{"formula": "CdNi3O4", "sg": "Pm-3m", "xc": "hybrid DFT (HSE06)", "largest spin moment on one atom [μB]": 1.756}
{"formula": "Cl2 Fe1 O2 Sc1", "case": "atomically thin sheet", "xc": "DFT (PBEsol)", "remark": "not the ground state", "largest spin moment on one atom [μB]": 3.841}
{"formula": "silver iron molybdenum oxide (AgFeMo2O8)", "sg": "P2/c, #13", "xc": "PBE+U", "largest spin moment on one atom [μB]": 4.300}
{"formula": "Sr2NbVO7", "sg": "Cmc21", "xc": "DFT (r2SCAN)", "largest spin moment on one atom [μB]": 0.000}